DFT results

| crystal | symmetry | method | remark | conduction-band effective mass [m_e] |
|---|---|---|---|---|
| ScIn2N3 | P3m1 | WC | - | 0.12 |
| Li2SiF6 | No. 162 | r2SCAN meta-GGA | - | 0.72 |
| half-Heusler ZrIrSb | - | DFT-LDA | - | 0.39 |
| BeZnSnSiP4 | No. 82 | MGGAC | - | 0.33 |
| scandium bismuth selenide (ScBiSe3) | No. 11 | DFT (PBEsol) | - | 0.54 |
| Cd2SiGePAs3 | No. 1 | WC | - | 0.04 |
| BaGa2B2O7 | No. 155 | MGGAC | - | 0.57 |
| beryllium cadmium mercury telluride (BeCdHg2Te4) | No. 111 | r2SCAN meta-GGA | - | 0.07 |
| Na8SeO3 | No. 221 | mBJ | - | 0.50 |
| barium magnesium sulfide (Ba2MgS3) | No. 71 | DFT (PBEsol) | - | 0.43 |
| GaAl3P3Sb | No. 38 | HSE06 hybrid DFT | - | 0.30 |
| magnesium zinc nitride (Mg2ZnN2) | No. 12 | optB88-vdW | - | 0.16 |
| hafnium titanium tin carbide (HfTi2SnC4) | No. 156 | BEEF-vdW | doubtful | 0.94 |
| Cd3SnSeTe3 | No. 160 | DFT (PBEsol) | - | 0.20 |
| yttrium scandium aluminum nitride (Y4ScAlN6) | No. 12 | AM05 | doubtful: the gap is so narrow that the bands may be inverted | 0.21 |
| MgLi2SiTe4 | I-42m | r2SCAN meta-GGA | - | 0.39 |